HSE06 predicts that a substitutional Hf impurity at the Al site in alpha-aluminum(III) oxide (charge 0, spin 1/2, about C3 symmetry, nucleus: Al with 6 O at 1.82 to 1.99 Å, 2.91 Å from the atom with the most spin, mean of 3 alike) (remark: the isotropic part lacks core polarization) has an a_iso(²⁷Al) of 11.3 MHz and a ²⁷Al dipolar hyperfine coupling b (A_∥ = a_iso + 2b) of 0.48 MHz.